beta-HgS (F-43m) was studied in r2SCAN (remark: doubtful: it includes the strain energy of another functional's geometry), where its total-energy difference E − E_P3221 equals 44.57 meV/atom.